## O8SnTi3 (C2/m), (40-1) surface plane
DFT-r2SCAN results
E_surf: 0.76 J m-2

## La2N4NbO2Ta (Pmn2_1), (100) surface plane
DFT-r2SCAN results
E_surf: 1.45 J m-2

## CoFe4Ge2 (R-3m), (11-20) surface plane
DFT-r2SCAN results
E_surf: 1.51 J m-2

## AgCdInS3 (Cm), (112) surface
r2SCAN+rVV10 results
E_surf: 0.58 J m-2

## Fe3Ge4Sb3 (Im-3m), (211) surface plane
DFT-r2SCAN results
remark: may be polar
E_surf: 0.70 J m-2

## Mo3O12Sr4Ti (P4/mmm), (001) surface plane
DFT-r2SCAN results
E_surf: 1.27 J m-2

## O16Pb2Te7 (C2), (31-1) surface plane
DFT-r2SCAN results
E_surf: 0.26 J m-2

## TaTc (Pm-3m), (100) surface plane
DFT-r2SCAN results
E_surf: 3.39 J m-2

## AgBrF3HSr3 (Pmmn), (001) surface plane
DFT-r2SCAN results
E_surf: 0.08 J m-2

## As2Cd3HgIn2S4 (Pmn2_1), (162) surface plane
DFT-r2SCAN results
E_surf: 0.46 J m-2

## Cl2F3LiMoO (C2/m), (110) surface plane
r2SCAN+rVV10 results
E_surf: 0.13 J m-2

## Zn(C2H3O2)2·2H2O (C2/c), (100) surface plane
r2SCAN+rVV10 results
E_surf: 0.11 J m-2

## ZnGaGeN3 (P21), (101) surface
DFT-r2SCAN results
E_surf: 1.60 J m-2

## Fe3Gd2Ni7 (R3m), (01-12) surface plane
DFT-r2SCAN results
E_surf: 1.68 J m-2

## AuMg2 (P4/nmm), (101) surface plane
DFT-r2SCAN results
E_surf: 0.73 J m-2

## α-NaO3V, (31-1) surface plane
r2SCAN+rVV10 results
E_surf: 0.60 J m-2